At the r2SCAN meta-GGA level, GeTaTi (I4/mmm) shows a lattice constant a of 3.795 Å, a lattice constant c of 14.21 Å, a density of 9.784 g/cm³, a mean distance to the nearest neighbour of 2.636 Å and a mean distance from Ti to its 5 nearest neighbours of 2.697 Å.
At the DFT (PBEsol) level, ordered K2PdTe0.5Se1.5 (Cm) shows a bulk modulus of 28 GPa.
According to HSE06 hybrid DFT, a (110)-oriented film of MgPt2Ta (~12 Å thick, outermost Mg replaced by Cd) has a work function of 4.65 eV.
At the r²SCANh level, ClTaTe4 (C2/c) shows a calculated band gap of 0.59 eV.
According to optB88-vdW, a (110)-oriented surface of Br4Cl2HfIn2 (C2/m) (11.7 Å thick film) (remark: doubtful: it includes the strain energy of another functional's geometry) has a surface energy of 0.16 J/m2.
According to DFT (PBEsol), a Sb atom occupying a P lattice site (8-fold site) in NiP2Zr (P4/nmm) (site fraction 1/16) has a substitution energy of 1.59 eV.
According to r²SCAN+SOC, a (11-20)-oriented surface of AsGaHf4N2 (P-6m2) (4.9 Å thick film) has a work function of 3.64 eV.
According to DFT-LDA, the neutral Zn vacancy (site 4 of 4) in ordered Cd0.2Zn0.8Te (Cm) (30 atoms/cell) has a calculated widest gap near the Fermi level of 1.049 eV and a calculated gap between filled and empty levels of 0.000 eV.